PET-MAD-S 1.6 (machine-learned potential) gives MgRuAs (space group P-62m) a K0 of 127 GPa.
PET-OMAD-S (machine-learned potential) predicts that monoclinic ordered Ga0.125Al0.875P0.875As0.125 (space group No. 8) has a K0 of 80 GPa.
GGA-PBEsol gives orthorhombic Fr2Te3 (space group No. 36) a K0 of 14 GPa.
rigid-ion Morse (force field) predicts that orthorhombic Ca2O4Zr (space group No. 55) has a K0 of 134 GPa.
GGA-PBEsol gives monoclinic Ca6S5 (space group No. 12) a K0 of 52 GPa.
GGA-PBEsol predicts that hexagonal AlLa6Sb2 (space group No. 189) has a K0 of 51 GPa.
r²SCAN predicts that orthorhombic ordered Mg0.75Hg0.25Te0.5Se0.5 (space group No. 35) has a K0 of 43 GPa.
GGA-PBEsol gives tetragonal Al2AuLaPt (space group No. 129) a K0 of 116 GPa.
MACE-MPA-0 (machine-learned potential) predicts that Ta2NiSi2 (space group C2/m) has a K0 of 233 GPa.
rVV10 predicts that monoclinic OSbSe (space group No. 5) has a K0 of 24 GPa.
PET-OMat-S (machine-learned potential) gives FeNi4Pt4 (space group I4/mmm) a K0 of 197 GPa.
HSE gives tetragonal As4CdGaInSi (space group No. 82) a K0 of 67 GPa.